DFT results

## Sc grain-boundary diffusion in the (11-22)[1-100] symmetric tilt GB of HCP Ru
DFT-PBEsol results
remark: the same calculation in r2SCAN missed its lab check
segregation energy, E_seg, with respect to the most stable bulk site in Ru (negative for attraction): -0.55 eV